According to optB88-vdW, PdCo₂NiO₄ [P2/m] has a calculated band gap of 0.00 eV.